Simulation summary

compound  system  method  remark  A_iso(¹³C) [MHz]  ¹³C anisotropic hyperfine parameter b (A∥ = a + 2b) [MHz]
4H-SiC  Ni replacing Si, 4H polytype, charge +1, spin 1/2, on the hexagonal site of Si, about Cs symmetry, nucleus: C with 3 Si at 1.89 to 1.91 Å and 1 Ni at 1.92 Å, 1.92 Å from the atom with the most spin, mean of 2 alike  r²SCAN on HSE06 geometries  in a test radical the isotropic part was over 25% off the all-electron value  8.93  6.78